1. W_5/CH3–Si(111) (one CH3 on each top-layer Si atom), most stable structure located, not reacted with the substrate: r²SCAN+rVV10 (remark: this method missed its lab check; rests on an intact structure that is metastable against reacting with the surface) energy gain per atom on clustering of isolated adatoms (positive if clustering is favorable) 3.84 eV, binding energy relative to separate adsorbed clusters of 3 and 2 atoms (positive if bound) 7.33 eV
2. Sb_2/α-cristobalite SiO2(101) with 4.9 single Si–OH groups per nm², most stable structure located, not reacted with the substrate: HSE06+D3(BJ)//r²SCAN+rVV10 (remark: the same calculation in r2SCAN+rVV10 missed its lab check) energy gain per atom on clustering of isolated adatoms (positive if clustering is favorable) 1.39 eV, detachment energy of one atom to an isolated adatom 2.77 eV, E_b = (E_slab + n E_atom − E_cluster/slab)/n 1.69 eV
3. niobium cluster (n = 4) on a bare TiN(100) substrate, most stable structure located, not reacted with the substrate: r²SCAN+rVV10 (remark: this method missed its lab check; a much lower form may have been missed) energy gain per atom on clustering of isolated adatoms (positive if clustering is favorable) 2.03 eV, detachment energy of one atom to an isolated adatom 3.68 eV, excess energy per atom relative to the bulk metal 1.50 eV, E_b = (E_slab + n E_atom − E_cluster/slab)/n 5.26 eV, binding energy relative to separate adsorbed clusters of 2 and 2 atoms (positive if bound) 3.02 eV